DFT results

formula  space group  system  functional  result
fluorite-type CoSi2  Fm-3m  neutral Si vacancy, 24-atom cell  BLYP  density of states within about 0.4 eV of the Fermi level 0.434 states/eV per atom
rhombohedral CLi₄SrTe  R3m, #160  -  GGA-PBE  energy of formation -0.2 eV/atom
InBN2  Cm  -  LDA  volume 11 Å³/atom
trigonal C₂HfSi  P3m1, #156  -  GLLB-SC  hole mass (harmonic mean over directions) 1.136 m_e
trigonal CdMgS₄Zn₂(112̄0) surface  P3m1, #156  film thickness 7.8 Å  GGA-PBEsol  ionization energy 6.3 eV
schafarzikite-type O₄Sb₂Zn  -  -  GGA-PBE  energy of formation -1.3 eV/atom
monoclinic Nb₄S₃Se₂Te₃  Pm, #6  -  PBE+D3(BJ)  energy of formation -0.8 eV/atom
monoclinic MoO₆W  Pm, #6  two-dimensional structure, 2-layer-thick film  HSE06@PBE  calculated smallest direct gap 3.201 eV